| formula | system | method | remark | result |
|---|---|---|---|---|
| the reaction Mo(CO)(NO)* → Mo(NO)* + CO* on Mo(111) | - | r2SCAN+rVV10//rev-vdW-DF2 | this method puts whole depositions too far uphill | reaction energy (each species adsorbed separately) 0.27 eV |
| clean Si(001) 2×1 | reaction Ge2H6(g) → Ge2H5* + H* (dissociative adsorption; Ge2H5 goes to the Ge atom and H to the Si atom) at the two atoms of one dimer (bare Si and bare Ge), periodic surface cell, 2.36 nm² | transition-state theory on r2SCAN+rVV10 | this method missed its lab check on barriers; a barrierless path may exist | log10 of the rate constant of crossing the barrier in s⁻¹ (from the adsorbed state, 800 °C) 10.6; log10 of the rate constant of crossing the barrier in s⁻¹ (from the adsorbed state, 1000 °C) 10.8 |
| amorphous In-Ga-Zn-O (In:Ga:Zn = 1:3:6) | O atom (bonded to 1 In, 1 Ga and 2 Zn; 2.69 Å from the defect) at an O vacancy holding two H (charge +2; as one H on metal and a hydroxyl; the missing O was bonded to 1 In, 1 Ga and 2 Zn; nearest metals Ga at 1.9 Å, Zn at 2.0 Å, Zn at 2.2 Å, In at 3.1 Å and Ga at 3.5 Å) | LAK on r2SCAN geometries | such values missed their lab check; a learned potential made the glass | quadrupole coupling C_Q of ¹⁷O -2.88 MHz |
| beta-silicon nitride | Si-site Zn, charge -1, spin 1/2, about Cs symmetry, nucleus: N with 3 Si at 1.73 to 1.77 Å, 2.85 Å from the atom with the most spin, mean of 2 alike | DD-PBE0 on HSE06 geometries | - | isotropic ¹⁴N hyperfine coupling a 4.93 MHz; axial ¹⁴N hyperfine coupling b (A∥ = a + 2b) 4.10 MHz; quadrupole coupling eQVzz/h of ¹⁴N -1.66 MHz; net spin on the atom (in its Voronoi cell) 0.070 electrons |